[r²SCAN+rVV10] hydroxylated monoclinic ZrO2(001), with 7.5 bridging OH per nm², C atom (in C4H10AlO; bonded to 3 H and C; one of 2 alike) of the adsorbed product of the step O-H* + AlMe2(OiPr) → O-AlMe(OiPr)* + CH4, coverage 0.93 per nm² (remark: the product may have lower forms): C-H bond distance = 1.09 Å, d(C–C) = 1.52 Å, perpendicular height above the outermost heavy atom of the adsorbate-free substrate = 3.0 Å